| formula | symmetry | system | theory | remark | result |
|---|---|---|---|---|---|
| cubic Ge | Fd-3m | Ga_Ge at the (111) extrinsic stacking fault, charge state 0, carrier included as in heavily doped material, relative to the bulk site | PBEsol on rescaled r2SCAN geometries (VASP) | not checked against measurements | site energy at 1.2 Å from the fault center (cubic stacking) -0.008 eV; E_seg (hexagonal stacking, 2.0 Å from the fault midplane) -0.008 eV |
| GaP | F-43m | Al on Ga's site at the intrinsic stacking fault on (111), charge 0, relative to its site in the bulk | PBEsol on rescaled r2SCAN geometries (VASP) | not checked against measurements | site energy ΔE in a hexagonal (h) stacking environment, 0.4 Å from the centre of the planar defect towards the cation-terminated face -0.010 eV; relative energy of the site in a hexagonally stacked layer 2.8 Å from the fault centre towards the anion-terminated face -0.002 eV |
| Al | Fm-3m | Mg on Al's site at the intrinsic stacking fault on (111), relative to its site in the bulk | PBEsol on rescaled r2SCAN geometries (VASP) | not checked against measurements | E_seg (hexagonal stacking, 1.2 Å from the fault midplane) -0.022 eV; site energy at 3.5 Å from the fault center (cubic stacking) -0.016 eV |
| cubic Ru | Fm-3m | silicon replacing ruthenium at the intrinsic stacking fault on the (111) plane, with respect to the same site in the bulk | RPBE on rescaled r2SCAN geometries (VASP) | not checked against measurements; the reference site may not be converged | E_seg (hexagonal stacking, 1.1 Å from the fault midplane) 0.253 eV; site energy at 3.2 Å from the fault center (cubic stacking) 0.102 eV; site energy at 5.4 Å from the fault center (cubic stacking) -0.044 eV |
| hexagonal SiC | P6_3mc | substitutional Ga on the Si site at the (4,4) quadruple Shockley stacking fault on the (0001) plane, 4H host, Zhdanov sequence running toward the Si-terminated surface, -1 charge state, energy zero at its bulk hexagonal site on the polar SF's lower-energy side | HSE06 on r2SCAN geometries (VASP) | not checked against measurements; uncertain by about 0.01 eV from the potential step across the fault | relative energy of the site in a hexagonally stacked layer 0.9 Å from the fault centre towards the anion-terminated face 0.129 eV; site energy at 1.6 Å from the fault center toward the cation face (cubic stacking) 0.189 eV |
| cubic InSb | F-43m | He interstitial at the (111) intrinsic stacking fault, charge state 0, relative to its most stable bulk site | PBEsol on rescaled r2SCAN geometries (VASP) | not checked against measurements | site energy at 2.0 Å from the fault center toward the anion face, next to 3 In and 3 Sb -0.101 eV |
| AlSb | F-43m | Zr on Al's site at the intrinsic stacking fault on (111), charge +1, relative to its site in the bulk on the polar fault's lower-energy side | HSE06 on r2SCAN geometries (VASP) | not checked against measurements; uncertain by about 0.005 eV from the potential step across the fault | site energy ΔE in a hexagonal (h) stacking environment, 0.5 Å from the centre of the planar defect towards the cation-terminated face -0.090 eV; relative energy of the site in a hexagonally stacked layer 3.1 Å from the fault centre towards the anion-terminated face -0.054 eV |
| cubic InP | F-43m | Si solute atom at an In lattice site, coherent TB on (111),, rotational twin, +1 charge state, energy zero at its bulk site on the lower-energy side of the polar interface | HSE06 on r2SCAN geometries (VASP) | not checked against measurements; uncertain by about 0.005 eV from the potential step across the fault | relative energy of the site in a hexagonally stacked layer 1.3 Å from the fault centre towards the anion-terminated face 0.034 eV; site energy at 2.1 Å from the fault center toward the cation face (cubic stacking) -0.011 eV |